DFT results

Within r²SCAN, Sc3Rh3SiP2 (P-62m) is found to have a ΔE$_f$ of -1.39 eV atom⁻¹.
Within r²SCAN, SrPtS$_3$ (#62) is found to have a ΔE$_f$ of -1.21 eV atom⁻¹.
VCo3Pd2 (C2/m) was studied in GGA-PBEsol, where its ΔE$_f$ equals -0.05 eV atom⁻¹.
Within r²SCAN, Li$_3$O (#193) is found to have a ΔE$_f$ of -1.27 eV atom⁻¹.